DFT-PBEsol run on TlAlSe2 (space group I4/mcm) finished: volume = 25.3 Å³/atom
HSEsol run on ScInN2 (space group R-3m), at 4 GPa finished: calculated smallest direct gap = 3.627 eV
PET-OMat-S (machine-learned potential) run on PtAg3 (space group Pnnm) (remark: without LO-TO splitting) finished: top optical phonon = 178 cm-1
DFT-PBEsol run on Sn2Ge3Si3 (space group Cm) finished: energy of formation = 0.09 eV/atom
DFT-PBEsol run on CrAu4 (space group I4/m), spins alternating (101) planes finished: net moment = 0.00 μB/atom
DFT-PBE run on hcp elemental magnesium (space group P6_3/mmc), +2% (0001) biaxial strain finished: lowest optical phonon at the zone centre (negative if imaginary) = 122.4 cm⁻¹
GFN1-xTB (tight binding) run on 24R-carborundum, +1% equibiaxial strain in (0001), other strain components zero finished: hole mass (harmonic mean over directions) = 0.915 m_e; vs observed: unstrained SiC (phase not stated): hole mass 1 m_e (mean value)
DFT (r2SCAN) run on VWSi4 (space group C2/m), +1% [010] uniaxial strain finished: volume = 13.1 Å³/atom